With ωB97M-V/SMD//B3LYP-D4 with no outer waters, we obtain for the aqueous [Sr(H2PO4)(H2O)7]⁺ ion (square antiprismatic, singlet, ligand bound by 1 phosphoryl O, protonated at phosphoryl O ×2; ligand, in any protonation state: phosphate) a partial charge on Sr from IAO population analysis of 1.78 e, a Σq_IAO over the H2PO4 ligand of -0.96 e, an average IAO charge per water ligand of 0.02 e and an intrinsic atomic orbital (IAO) charge of the most positive hydrogen of 0.432 e.
With ωB97M-V/SMD//B3LYP-D4 with no outer waters, we obtain for aqueous [Sr(NH2OH)(H2O)7]²⁺ (dodecahedral, singlet, ligand bound by 1 amine N, protonated at O on N; ligand, in any protonation state: hydroxylamine) a partial charge on Sr from IAO population analysis of 1.79 e, a Σq_IAO over the NH2OH ligand of -0.03 e, an average IAO charge per water ligand of 0.03 e and an intrinsic atomic orbital (IAO) charge of the most positive hydrogen of 0.429 e.